{"formula": "junction between ZnO and Mg0.25Cd0.125Zn0.625O (substrate: GaN(0001))", "xc": "HSE06 + SOC", "remark": "this method failed a lab check: barrier for holes", "valence band offset ΔE_v (positive if lower in Mg0.25Cd0.125Zn0.625O) [eV]": 0.231}